Simulation summary

PBE0-D3(BJ)//ωB97X-D3(BJ) run on gas-phase dissociative electron attachment e⁻ + GaCl3(PMe3) → GaCl2(PMe3) + Cl⁻ (remark: not checked against measurements) finished: thermochemical threshold energy at 0 K = 0.91 eV
PBE0-D3(BJ)//ωB97X-D3(BJ) run on Cl atom elimination from SbOCl₂ upon gas-phase electron capture to leave the SbOCl⁻ anion (remark: not checked against measurements) finished: thermochemical threshold energy at 0 K = -0.08 eV
CCSD(T)//ωB97X-D3(BJ) run on process Ir(O)H₂(g) + e⁻ → IrH₂(g) + O⁺(g) + 2e⁻ (remark: not checked against measurements; some of this molecule's thresholds have a large triples correction) finished: thermochemical threshold energy at 0 K = 18.01 eV
r2SCAN-D4//ωB97X-D3(BJ) run on reaction Ga(OH)₂(g) + e⁻ → Ga(OH)⁺(g) + OH(g) + 2e⁻ (remark: not checked against measurements) finished: thermochemical threshold energy at 0 K = 11.77 eV